DFT results

With DFT (r2SCAN), we obtain for V₂MoIn (space group P4/mmm, No. 123) a ⟨ε2^inter⟩ (800–2500 nm) of 32.
With DFT (r2SCAN), we obtain for Hf₄ZnC₂N (space group R3̄m, No. 166) a ⟨ε2^inter⟩ (800–2500 nm) of 28.
With DFT (r2SCAN), we obtain for Sc₃Ni₂Ga (space group P4/mmm, No. 123) a ⟨ε2^inter⟩ (800–2500 nm) of 23.
Calculations on YScAu₂Si₂ (space group P3m1, No. 156) with DFT (r2SCAN) yield a ⟨ε2^inter⟩ (800–2500 nm) of 15.
With DFT (r2SCAN), we obtain for PtCu₂Au₆ (space group C2/m, No. 12) a ⟨ε2^inter⟩ (800–2500 nm) of 20.
Calculations on Ti₂CrGe₂ (space group P4/mbm, No. 127) with DFT (r2SCAN) yield a ⟨ε2^inter⟩ (800–2500 nm) of 27.
With DFT (r2SCAN), we obtain for FePdAu (space group Cmcm) a ⟨ε2^inter⟩ (800–2500 nm) of 28.
With DFT (r2SCAN), we obtain for Mg₆PtBi₂ (space group P6̄2m, No. 189) a ⟨ε2^inter⟩ (800–2500 nm) of 16.
Calculations on Mg₂TiIn₄ (space group I4/mmm, No. 139) with DFT (r2SCAN) yield a ⟨ε2^inter⟩ (800–2500 nm) of 27.
With DFT (r2SCAN), we obtain for Ag2Au6Ga (space group Immm) a ⟨ε2^inter⟩ (800–2500 nm) of 42.
With DFT (r2SCAN), we obtain for Zr₃Ru₄Zn (space group P4/mmm, No. 123) a ⟨ε2^inter⟩ (800–2500 nm) of 22.
Calculations on MnPd6Cu (space group Fm-3m) with DFT (r2SCAN) yield a ⟨ε2^inter⟩ (800–2500 nm) of 35.
With DFT (r2SCAN), we obtain for Ru₃PtGa₄ (space group Pmmm, No. 47) a ⟨ε2^inter⟩ (800–2500 nm) of 22.
Calculations on EuPdAl₄Si₂ (space group P4/mmm, No. 123) with DFT (r2SCAN) yield a ⟨ε2^inter⟩ (800–2500 nm) of 26.
With DFT (r2SCAN), we obtain for W2As3 (space group C2/m) a ⟨ε2^inter⟩ (800–2500 nm) of 26.
Calculations on Pt₂Cu₅Au₂ (space group C2/m, No. 12) with DFT (r2SCAN) yield a ⟨ε2^inter⟩ (800–2500 nm) of 35.